Computed values

r2SCAN meta-GGA run on CsVCl3 (P63/mmc), +1% biaxial strain in the (0001) plane (remark: doubtful: the run may have ended in a false, metastable or unconverged electronic or spin state) finished: net magnetic moment μ = 0.45 Bohr magnetons per atom